Simulation summary

Q: What does DD-r2SCAN give for C replacing O (C$_\text{O}$) in baddeleyite-type HfO$_{2}$ (O site, CN = 3 (Hf), d$_{avg}$ = 2.08 Å, M = 1 μB (q = +5), 0 μB (q = +4)) (remark: it has rearranged away from the named sites; one charge is never the lowest (negative U))?
A: The generalised configuration coordinate offset ΔQ between the +5 and +4 charge states is 12.15 amu^½ Å and the maximum ionic displacement between the +5 and +4 charge states is 2.40 angstrom.